Calculated properties

At the PBE+D3(BJ) level, BiTeI (P6₃mc, no. 186) shows an electron band mass of 0.38 m0.

According to DFT (PBE), BaAlBTiO6 (R3) has an electron band mass of 2.06 m0.